Compound; Symmetry; Case; Theory; Formation energy [eV per atom]
O3PbZr; Imm2; spin polarization neglected; HSE; -2.53
YPdIn; P-62m; -; r²SCAN; -0.90
C2Hf2Ta; C2/c; -; GGA-PBEsol; -0.78
Bi4As2S3; P-3m1; -; r2SCAN+rVV10; -0.21
YCu5; F-43m; -; r²SCAN; -0.17
Fe3NiSi; C2/m; -; r²SCAN; -0.23
C2OZr8; C2/m; -; r2SCAN+rVV10; -0.91
Mg4TeSe3; R-3m; -; r2SCANh; -1.36